Calculated properties

Formula  Symmetry  Case  Method  Average electron effective mass (G0W0) [m_e]
CaV2O6  I4/mmm, tetragonal  -  G₀W₀@r2SCAN, with spin-orbit coupling where it matters, averaged at 300 K, over all directions  0.78
InSbS3  Pnma, orthorhombic  start: r²SCAN, carriers: electrons  G₀W₀@r2SCAN, with spin-orbit coupling where it matters, averaged at 300 K, over all directions  0.47
Na6LiSc14As7S14  P-3  -  G₀W₀@r2SCAN, with spin-orbit coupling where it matters, averaged at 300 K, over all directions  0.42
InSiPS  P63mc, hexagonal  start: r²SCAN, carriers: electrons  G₀W₀@r2SCAN, with spin-orbit coupling where it matters, averaged at 300 K, over all directions  0.40
Hg2GeTe4  I-4  start: r²SCAN, carriers: electrons  G₀W₀@r2SCAN, with spin-orbit coupling where it matters, averaged at 300 K, over all directions  0.09
CdGeS  Pmn21, orthorhombic  start: r²SCAN, carriers: electrons  G₀W₀@r2SCAN, with spin-orbit coupling where it matters, averaged at 300 K, over all directions  0.11
TlBa2NbO6  R-3m, rhombohedral  -  G₀W₀@r2SCAN, with spin-orbit coupling where it matters, averaged at 300 K, over all directions  0.55